Ru(0001)-p(2×2)-O (θ = 1/4, hcp sites), intact adsorbed O2, coverage 0.99 per nm² / r2SCAN on r2SCAN+rVV10 geometries (remark: at best metastable, as a reacted form is lower) / electron work function (EWF) with adsorbate: 5.58 eV
uncovered (110) face of molybdenum, intact adsorbed PhSH, coverage 0.89 per nm² / r2SCAN on r2SCAN+rVV10 geometries (remark: at best metastable, as a reacted form is lower) / electron work function (EWF) with adsorbate: 3.75 eV